In2Rh (P4/mmm) by WC -> average Fermi velocity 6.983 10⁵ m/s, energy per atom referenced to the I4/mcm structure 27.18 meV/atom
Mg3O4Zn (Imm2), at p = 4 GPa by r²SCAN -> average κL at 300 K 30.79 W/m-K, average κL at 300 K (isotopically pure) 32.02 W/m-K
Al2Ga3P4Sb (R3m) by PBEsol+D3(BJ) (remark: doubtful: the gap is so narrow that the bands may be crossed or inverted) -> calculated minimum direct band gap 0.063 eV
Au5InAl4 (P4/mmm) by HSE -> V/N 17 Å^3/atom